Simulation summary

AuCaSr2 [P4mm] was studied in r²SCAN, where its near-Fermi-level density of states (DOS, window half-width ≈ 0.2 eV) equals 0.823 states/eV per atom, its Drude ħω_p (rms average over x, y and z) equals 3.572 eV, its bare in-plane plasma frequency ωp,ab equals 3.403 eV, its c-axis Drude plasma frequency equals 3.889 eV, its orientationally averaged ρλ figure of merit equals 22.32 10⁻¹⁶ Ω m² and its basal-plane resistivity scaling figure of merit (ρ0λ) equals 22.68 10⁻¹⁶ Ω m². Zr2P2O [C2/m] (-1% biaxial strain in the (100) plane) was studied in SG4, where its near-Fermi-level density of states (DOS, window half-width ≈ 0.2 eV) equals 0.181 states/eV per atom, its strain energy equals 2.833 meV/atom and its average in-plane stress (tensile positive) equals -2.400 GPa. Within MS-PBEl, SnVMg [P4/nmm] (at 4 GPa) is found to have a near-Fermi-level density of states (DOS, window half-width ≈ 0.2 eV) of 0.581 states/eV per atom. PdGaSn [F-43m] (on the lattice of PdAlSn) was studied in HSE03, where its near-Fermi-level density of states (DOS, window half-width ≈ 0.2 eV) equals 0.287 states/eV per atom and its mean Fermi velocity ⟨vF⟩ equals 11.91 10⁵ m/s.